1. Cs₃NaS₄ [Immm, #71]: SevenNet-l3i5 (machine-learned potential) energy of formation -0.91 eV/atom
2. Pt₂Ni₃B₂ [C2/m, #12]: OFR2 energy of formation -0.25 eV/atom
3. MoPt₂Co [Cmcm, #63]: PBEsol energy of formation -0.21 eV/atom
4. HfWSi [P-62m]: LDA (remark: doubtful: it includes the strain energy of another functional's geometry) energy of formation -0.55 eV/atom
5. LaAg2Zn [C2/c]: PBEsol energy of formation -0.26 eV/atom
6. Rh₂FeSe₆ [C2/m, #12]: r²SCAN (remark: doubtful: it includes the strain energy of another functional's geometry) energy of formation -0.41 eV/atom
7. ZrB₁₂ [Fm3̄m, #225]: PBEsol+SOC energy of formation -0.23 eV/atom
8. Li₂CdSiS₂Se₂ [Pc, #7]: SevenNet-l3i5 (machine-learned potential) energy of formation -0.91 eV/atom
9. RbSeO₄ [P1̄, #2]: PBEsol energy of formation -0.98 eV/atom
10. TiNiSi2 [Pmn21]: SCAN (remark: doubtful: it includes the strain energy of another functional's geometry) energy of formation -0.55 eV/atom
11. Nb₆Mo₅Al [Immm, #71]: r²SCAN energy of formation -0.17 eV/atom
12. Hf₈CoPd₃ [P4/mmm, #123]: PBEsol energy of formation -0.46 eV/atom
13. Co3Ni3GeSi5 [Pmm2]: PBEsol energy of formation -0.48 eV/atom
14. Ta₅VPt₂ [P4̄m2, #115]: MACE-MPA-0 (machine-learned potential) energy of formation -0.44 eV/atom
15. HfAgSi2 [P4/nmm]: r²SCAN energy of formation -0.27 eV/atom
16. Sn₂Ge₅Te₇ [R3̄m, #166]: SG4 (remark: doubtful: it includes the strain energy of another functional's geometry) energy of formation -0.15 eV/atom